Calculations on Ge replacing Ga in monoclinic gallia (net charge +1, at the Ga lattice position having 4 O atoms 1.84 to 1.87 Å away) with r²SCAN yield a q_Bader(O) for one atom 3.4 Å from the defect center of -1.30 e.
Calculations on an O atom (bonded to N, and to Cu of the surface; one of 2 alike) of intact adsorbed NO2 on clean Cu(111) surface (adsorbate coverage of 1.14 per nm²) with r²SCAN on r²SCAN+rVV10 geometries yield a ground-state q_Bader(O) of -0.63 e, a net Bader charge of the core-ionized oxygen atom, core-hole charge included of -0.48 e and a core-hole-induced increase in the adsorbate's Bader electron count (overestimates CT) of 0.72.